[r²SCAN] alpha-SrSiO3 (C2/c) (remark: without LO-TO splitting): maximum zone-center phonon frequency (no LO-TO splitting) = 1148 1/cm
[r²SCAN] η-Mn3N2 (remark: without LO-TO splitting): maximum zone-center phonon frequency (no LO-TO splitting) = 640 1/cm